DFT (LDA) gives Mg2Zn4In3GaO12 (Pm) an enthalpy of formation of -2.07 eV/atom.
HSE03 predicts that the (010) surface of SnZnO2 (Pm) (11.9 Å film) has a theoretical energy band gap of 1.66 eV.
BEEF-vdW predicts that tetragonal Hf2Zn2Ga (P4/mbm, #127) has an electronic density of states near the Fermi level (within about 0.4 eV) of 0.482 states/eV per atom.
hybrid DFT (HSE06) gives Bi incorporated on the Cu sublattice (4-fold site) in dolerophanite (Cu2SO5) (25% Bi) (remark: doubtful) a theoretical widest gap in the density of states around E_F of 1.668 eV.
DFT-PBEsol gives trigonal In4GaAlSb6 (P3m1, #156) a G_H of 22.35 GPa, a Young's modulus (Voigt–Reuss–Hill average) of 57.55 GPa, an elastic tensor component C11 of 78.60 GPa, an elastic tensor component C12 of 30.76 GPa and an elastic tensor component C13 of 25.78 GPa.
PET-OMat-S (machine-learned potential) gives Co5Si3 (Cmmm) an incompressibility of 222 GPa.
r2SCAN+D3(BJ) gives InGaSTe (P-6m2) a lattice parameter along the a axis of 3.948 Å and a cell parameter along the c axis of 16.77 Å.
DFT (LDA) predicts that a (001) film of Ge3Te4 (about 12 Å thick, with Se for the outermost Te) (remark: doubtful) has an electronic density of states near the Fermi level (within about 0.2 eV) of 0.454 states/eV per atom.
r2SCAN+D3(BJ) predicts that neutral Rh on the Au site in cubic Nb6RhAu (Pm-3, #200) (32-atom cell, from the pure elements) has an energy of formation of -0.64 eV.
DFT-PBEsol gives a neutral Pt vacancy in tetragonal MgPt4PdSb (P4/mmm, #123) (28-atom cell, from the pure elements) an energy of formation of 1.50 eV.
DFT (r2SCAN) predicts that the (0001) surface of MoPt3Ni3 (P63/m) (4.3 Å film) has a nearest-neighbor distance averaged over all atoms of 2.473 Å, a distance between the top and bottom atomic planes of the slab of 2.187 Å and a shortest interatomic distance d_min of 2.412 Å.
DFT-PBEsol gives triclinic Rb2I2Cl11F (P1, #1) (close pair) (remark: doubtful: the cells may differ in a second way, such as a distortion that only some of them made, so their differences needn't come from the stated change) a theoretical widest gap in the density of states around E_F of 1.897 eV and a theoretical energy separation between the highest filled and lowest empty states of 1.897 eV.
DFT (r2SCAN) gives Ge incorporated on the Ga sublattice in tetragonal Ti3Pt2Ga (P4/mmm, #123) (1 in 4) a lattice parameter along the a axis of 2.807 Å, a cell parameter along the c axis of 11.65 Å, an average distance from the dopant site to its 12 nearest neighbors of 2.796 Å and a per-atom volume change ΔV/V_0 of -0.097 %.
DFT (r2SCAN) predicts that the (100) surface of Z-phase TaCrN (P4/nmm) (6.0 Å film) (remark: doubtful: it includes the strain energy of another functional's geometry) has a surface formation energy of 3.52 J/m2.
N12 predicts that trigonal HfNb5C3N3 (P3m1, #156) has an electronic density of states near the Fermi level (within about 0.4 eV) of 0.341 states/eV per atom.
DFT (r2SCAN) gives VSnS4 (P21/c) an electronic density of states near the Fermi level (within about 0.4 eV) of 0.346 states/eV per atom, a spin polarization around the Fermi energy of 36.43 % and a largest local magnetic moment (spin contribution) of 1.776 Bohr magnetons.
rev-vdW-DF2 gives a neutral Te vacancy (site 4 of 9) in a sheet of Hf4ZrSTe9 (30-atom cell) a vacuum work function of 4.71 eV.
DFT-PBEsol predicts that neutral Nb on the As site in triclinic TiNb2As (P1, #1) (32-atom cell) (remark: doubtful: it relaxed to a cell whose proportions differ from the given one's by over 8%) has an electronic density of states near the Fermi level (within about 0.4 eV) of 0.858 states/eV per atom.
r2SCAN+SOC gives hexagonal SrIrZn2 (P6_3/mmc, #194) an electronic density of states near the Fermi level (within about 0.4 eV) of 0.530 states/eV per atom.
hybrid DFT (HSE06) predicts that a neutral Ga vacancy (10-fold site) in tetragonal BaZn2Ga6 (P4/mmm, #123) (36-atom cell) has an electronic density of states near the Fermi level (within about 0.4 eV) of 0.285 states/eV per atom.
AK13 gives Na substituting for Sc (site 3 of 3) in B-type Sc2O3 (C2/m) (1 in 12) a total magnetic moment per cell of 2.001 Bohr magnetons and a largest local magnetic moment (spin contribution) of 0.636 Bohr magnetons.
DFT (r2SCAN) predicts that a sheet of monoclinic VPt4S3Se7 (Cm, #8) (1 layer) has a largest local magnetic moment (spin contribution) of 1.341 Bohr magnetons.
hybrid DFT (HSE06) gives double perovskite Ca2ScSbO6 a theoretical direct band gap of 6.066 eV.
DFT (r2SCAN) predicts that S incorporated on the N sublattice (next to 5 Hf and 1 Ti) in monoclinic Hf2TiN2 (C2/m, #12) (1 in 12) has a lattice parameter along the a axis of 10.20 Å, a b of 4.665 Å, a cell parameter along the c axis of 6.189 Å, an average distance from the dopant site to its 6 nearest neighbors of 2.413 Å and a per-atom volume change ΔV/V_0 of 3.099 %.
DFT-PBEsol predicts that the (100) surface plane of orthorhombic Ga2AlN2P (Imm2, #44) (10.2 Å film) has a theoretical energy band gap of 1.63 eV.
DFT-PBEsol gives the (11-20) surface plane of trigonal FeCo5Pd2 (P3m1, #156) (3.8 Å film) a magnetization M of 1.62 Bohr magnetons per atom.
r2SCAN+rVV10 predicts that Cl incorporated on the O sublattice in a sheet of nickel(IV) oxide (1 in 24) (remark: doubtful) has a vacuum work function of 7.06 eV.
hybrid DFT (HSE06) predicts that B4PAsSb2 (R3m) has a lattice parameter along the a axis of 6.061 Å, a b of 3.499 Å, a cell parameter along the c axis of 11.64 Å, a ρ of 5.364 g/cm3, a nearest-neighbor distance averaged over all atoms of 2.070 Å and an average bond length from Sb to its 4 closest atoms of 2.208 Å.
DFT (LDA) gives Ca2AgCu2 (C2/c) (remark: doubtful: it includes the strain energy of another functional's geometry) an enthalpy of formation of -0.17 eV/atom.
rVV10 gives neutral Se on the Sn site in trigonal Sn2PtSe6 (P-31m, #162) (27-atom cell, from the pure elements) an energy of formation of 1.49 eV.
hybrid DFT (HSE06) gives the (110) surface plane of orthorhombic La2RhSn4 (Amm2, #38) (6.5 Å film) (remark: doubtful: the gap is so narrow that the bands may be crossed or inverted) a theoretical energy band gap of 0.04 eV.
HISS predicts that hexagonal tin monoarsenide (P6_3/mmc, #194) has a theoretical energy band gap of 0.00 eV.